Computed values

Formula & Symmetry & Case & Method & Remark & Adsorption energy of C by HSE06 [eV] \\
\hline
orthorhombic distrontium silicide & Pnma & (001) surface & the study of adsorption in HSE06 (starting from r2SCAN+rVV10's structures) & at this coverage & 3.11 \\
chalcopyrite lithium indium diselenide & I-42d & (110) surface & the study of adsorption in HSE06 (starting from r2SCAN+rVV10's structures) & - & 5.71 \\
palladium selenide Pd$_6$Se & Pnma & (100) surface & the study of adsorption in HSE06 (starting from r2SCAN's structures) & - & 1.014 \\